Simulation summary

Calculations on Ni on the Co site (site 1 of 2) in hexagonal FeCo6Ge (space group P-6m2) (substituted fraction x = 1/18) with r²SCAN (remark: doubtful: the cells may differ in a second way, such as a distortion that only some of them made, so their differences needn't come from the stated change) yield a density of states within about 0.4 eV of the Fermi level of 0.860 states/eV per atom and a spin polarisation near the Fermi level of -64.11 %.

With r2SCAN+D3(BJ)-ATM, we obtain for a (110) slab of tetragonal V2Pd3 (space group I4/mmm) (3.8 Å thin film) a work function of 4.48 eV.

With r²SCAN, we obtain for Nb on the Hf site in orthorhombic SrPbHf2O6 (space group Amm2) (substituted fraction x = 1/6) a net spin moment of the cell of 1 μB and a largest spin moment on one atom of 0.461 μB.

Calculations on In on the Zn site in monoclinic ZnAl3 (space group C2/m) (substituted fraction x = 1/9) with LDA (remark: doubtful: it includes the strain energy of another functional's geometry) yield a substitution energy of 0.48 eV.

Calculations on Si substituting for B (site 3 of 4) in Al4B4N7P (space group Pm) (25% Si) with PBEsol yield a density of states within about 0.4 eV of the Fermi level of 0.095 states/eV per atom.

Calculations on monoclinic Y3PSb2 (space group C2/m) with PBEsol yield a density of states within about 0.4 eV of the Fermi level of 0.202 states/eV per atom.

With HISS, we obtain for a (110) slab of orthorhombic Mg3Gd2Ni2 (space group Cmmm) (11.4 Å thin film) a density of states within about 0.2 eV of the Fermi level of 0.465 states/eV per atom, a spin polarisation near the Fermi level of 14.05 % and a largest spin moment on one atom of 7.205 μB.

Calculations on a (10-10) slab of hexagonal TaCrAlC (space group P6_3mc) (12.9 Å thin film) with HSE06 yield a net magnetic moment of 0.60 μB/atom.

Calculations on neutral Li in an interstitial position in monoclinic HfWTi2O8 (space group C2/m) (cell size N_atoms = 36) with HSE03 yield a net spin moment of the cell of 7 μB and a largest spin moment on one atom of 0.815 μB.

Calculations on a neutral Co vacancy in inverse Heusler Fe2CoSi (space group F-43m) (supercell size: 32 atoms, reference: pure elements) with PBEsol yield a formation energy of 1.28 eV.

With PET-MAD-S 1.6 (machine-learned potential), we obtain for cubic YRuRhSn (space group F-43m) a shear modulus (Hill average) of 70.18 GPa, a Young's modulus (Hill average) of 181.5 GPa, an elastic constant C11 of 239.9 GPa, an elastic constant C12 of 99.76 GPa, an elastic constant C44 of 70.25 GPa and a Poisson's ratio (Hill average) of 0.293.

Calculations on a neutral Ag vacancy (site 1 of 2) in tetragonal Ag2CuAlSe4 (space group I-4) (cell size N_atoms = 32) with LDA yield a density of states within about 0.4 eV of the Fermi level of 0.682 states/eV per atom.

With HSE06, we obtain for a neutral Sn vacancy (site 2 of 2) in monoclinic ordered Sn0.8Ge0.2Te (space group C2/m) (supercell size: 30 atoms, reference: pure elements) (remark: doubtful: it includes the strain energy of another functional's geometry) a formation energy of 0.54 eV.

Calculations on monoclinic ordered Hf0.5Zr0.5S1.25Te0.75 (space group Pm) with r2SCAN+D3(BJ)-ATM yield a density of states within about 0.4 eV of the Fermi level of 0.150 states/eV per atom.

With LDA, we obtain for Ta6GeSe11 (space group P-62m) (close pair) a density of states within about 0.4 eV of the Fermi level of 0.679 states/eV per atom.

With LDA, we obtain for Sn substituting for Sb (6-fold site) in a sheet of Bi2Sb2S3Se3 (1 in 12) a net spin moment of the cell of 0.999 μB and a largest spin moment on one atom of 0.220 μB.